Calculations on the loss of one F atom from adsorbed SiF2(CH3)2 to the Ru(0001) surface, leaving SiF(CH3)2* and F* with harmonic transition-state theory on rev-vdW-DF2 (remark: this method missed its lab check on barriers; DFT didn't follow the whole path) yield a log10 k_fwd (s⁻¹) at 200 °C of 4.0, a log10 k_fwd (s⁻¹) at 300 °C of 5.4, a log10 k_fwd (s⁻¹) at 400 °C of 6.4, a log10 of the reverse rate constant in s⁻¹ at 300 °C, per site at unit coverages of 8.9 and a common logarithm of the reaction probability per molecule striking the surface from the gas at 300 °C of -7.2.